DFT results

diffusion of the interstitial C along the coincidence interface of RuAl(110) with Ta-terminated WC-type TaN(0001), matched at 6:10 surface cells, rotated by 24.7°, TaN strained by 1.6% and -0.5% | PBEsol (remark: the same calculation in r2SCAN missed its lab check; an idealized interface) | E_seg relative to the same defect in bulk RuAl (negative = bound) -1.29 eV
F interstitial diffusion within the plane of the Σ3 (111)[1-10] symmetric tilt GB in CsCl-type RuAl | PBEsol (remark: not checked against measurements) | E_seg relative to the same defect in bulk RuAl (negative = bound) -2.62 eV